Q: What does HSE06 hybrid DFT give for triclinic Bi2SnTeO8 (P-1, #2)?
A: The magnetic moment is 0.0 μ_B/atom.

Task: estimate the r2SCAN meta-GGA result for tetragonal ZnAl3SnN5 (I-4, #82).
Answer: heat of formation -1.0 eV per atom